Computed values

Calculations on Ca3Pd (Pnma) (r2SCAN structure, axes c < a < b) with HSE06 + Boltzmann transport with a constant relaxation time (remark: the same calculation in r2SCAN missed its lab check on Hall coefficients for a constant mean free path; the mean Hall coefficient's sign depends on the scattering that is assumed) yield a low-field ordinary Hall constant at 295 K for a field applied along the a direction (positive if hole-like) of -3.18 ×10⁻¹⁰ m³/C, an ordinary R_H at 295 K (H ∥ b, low-field limit, negative if electron-like) of -1.92 ×10⁻¹⁰ m³/C, a weak-field ordinary Hall constant at 295 K for a c-axis field (positive if hole-like) of 1.65 ×10⁻¹⁰ m³/C and an orientationally averaged weak-field ordinary Hall coefficient at 295 K of -1.15 ×10⁻¹⁰ m³/C.